Calculated properties

| crystal | case | functional | remark | result |
|---|---|---|---|---|
| the transition state of the gas-phase reaction H2O + cyclo[CH2SiH2CH2SiH2] → CH3SiH2CH2SiH2OH | singlet path; second reactant: a molecular model of a carbosilane ring of two Si; surface modeled: a low-k organosilicate | ωB97X-D3(BJ) | - | imaginary frequency magnitude 742 cm-1; Σq_Hirshfeld (atoms of reactant 1) 0.17 e |
| TS(CuCl + CH₃CH₂I → Cu(C₂H₅)ClI, gas-phase oxidative addition) | triplet path | ωB97X-D3(BJ) | - | imaginary frequency magnitude 283 cm-1; Σq_Hirshfeld (atoms of reactant 1) -0.04 e; Nα − Nβ on the first reactant fragment 1.37 |
| the transition state of the gas-phase abstraction Si2H6 + H → SiH3SiH2 + H2 | doublet path | ωB97X-D3(BJ) | - | imaginary frequency magnitude 930 cm-1; Σq_Hirshfeld (atoms of reactant 1) 0.02 e; Nα − Nβ on the first reactant fragment 0.32 |
| TS for gas-phase protolytic ligand exchange between TiBr₄ and HN(CH₃)₂ forming Ti(N(CH₃)₂)Br₃ with release of HBr | singlet path | ωB97X-D3(BJ) | - | imaginary frequency magnitude 778 cm-1; Σq_Hirshfeld (atoms of reactant 1) -0.20 e |
| TS of the addition reaction OsO₄(g) + Si₂H₆(g) → OsO₂(SiH₃O)₂(g) | singlet path | ωB97X-D3(BJ) | - | imaginary frequency magnitude 437 cm-1; Σq_Hirshfeld (atoms of reactant 1) -0.03 e |
| transition state of the gas-phase oxidative addition RhCp + NH3 → RhH(NH2)Cp | triplet path | ωB97X-D3(BJ) | - | imaginary frequency magnitude 1085 cm-1; Σq_Hirshfeld (atoms of reactant 1) 0.07 e; Nα − Nβ on the first reactant fragment 1.65 |
| transition state of the gas-phase oxidative addition Rh(C2H4)Cp + H2 → RhH2(C2H4)Cp | singlet path, step 2 of 2 | ωB97X-D3(BJ) | - | imaginary frequency magnitude 708 cm-1; Σq_Hirshfeld (atoms of reactant 1) -0.04 e |
| transition state of the gas-phase protolysis Ni(CH2CHCH2)Cp + HCOOH → Ni(CH2CHCH2)(HCOO) + CpH | singlet path | ωB97X-D3(BJ) | - | imaginary frequency magnitude 1467 cm-1; Σq_Hirshfeld (atoms of reactant 1) 0.07 e |
| the transition state of the gas-phase reaction MoF6 + Si(NH2)(OSiH3)3 → Mo(NH2)F5 + SiF(OSiH3)3 | singlet path; second reactant: a molecular model of an amino group on oxide; surface modeled: silicon oxynitride | ωB97X-D3(BJ) | - | imaginary frequency magnitude 61 cm-1; Σq_Hirshfeld (atoms of reactant 1) -0.03 e |
| TS(Ru(CO)₄ + Si₂H₆ → Ru(SiH₃)₂(CO)₄, gas-phase oxidative addition) | singlet path | ωB97X-D3(BJ) | - | imaginary frequency magnitude 437 cm-1; Σq_Hirshfeld (atoms of reactant 1) 0.09 e |
| transition state of the gas-phase ligand exchange Ni(CH2CHCH2)Cp + Al(CH3)3 → Ni(CH3)Cp + Al(CH2CHCH2)(CH3)2 | singlet path, step 1 of 2 | ωB97X-D3(BJ) | spin-contaminated | imaginary frequency magnitude 146 cm-1; length of the additional Ni-Al bond between the two reactants 2.63 Å; MBO of the extra Ni–Al bond between the two reactants 0.18; Σq_Hirshfeld (atoms of reactant 1) 0.23 e; magnitude of the net spin population on the first reactant's atoms 0.01 |
| the transition state of the gas-phase reaction Al(CH3)3 + SiH(OSiH3)3 → Al(Si(OSiH3)3)(CH3)2 + CH4 | singlet path; second reactant: a molecular model of a hydride; surface modeled: silica | ωB97X-D3(BJ) | - | imaginary frequency magnitude 1375 cm-1; length of the additional Al-H bond between the two reactants 1.65 Å; MBO of the extra Al–H bond between the two reactants 0.28; Σq_Hirshfeld (atoms of reactant 1) 0.05 e |
| transition state for the gas-phase silylation reaction MoCl₄ + SiHCl₃ → Mo(SiCl₃)Cl₃ + HCl | triplet path | ωB97X-V | - | imaginary frequency magnitude 841 cm-1; length of the additional Mo-H bond between the two reactants 1.84 Å; MBO of the extra Mo–H bond between the two reactants 0.30; Σq_Hirshfeld (atoms of reactant 1) -0.10 e; Nα − Nβ on the first reactant fragment 1.97 |
| transition state of the gas-phase reaction Ru(EtCp)(dmpd) + C6H5OH → Ru(OC6H5)(dmpd) + EtCpH | singlet path; second reactant: a molecular model of a phenolic hydroxyl; surface modeled: an oxidised carbon mask, or a resist; EtCpH: 1-ethylcyclopentadiene, dmpd: 2,4-dimethylpentadienyl | ωB97X-D3(BJ) | - | imaginary frequency magnitude 1066 cm-1; Σq_Hirshfeld (atoms of reactant 1) 0.18 e |
| transition state of the gas-phase reaction Hf(CH3O)(MeCp)2(CH3) + SiH3NHSiH3 → Hf(N(SiH3)2)(MeCp)2(CH3) + CH3OH | singlet path; second reactant: a molecular model of an imide bridge; surface modeled: silicon nitride | ωB97X-D3(BJ) | - | imaginary frequency magnitude 836 cm-1; Σq_Hirshfeld (atoms of reactant 1) 0.13 e |
| the transition state of the gas-phase protolysis PtCl2(CO)2 + CH3OH → Pt(CH3O)Cl(CO)2 + HCl | singlet path, step 1 of 2 | ωB97X-D3(BJ) | - | imaginary frequency magnitude 137 cm-1; Σq_Hirshfeld (atoms of reactant 1) -0.08 e |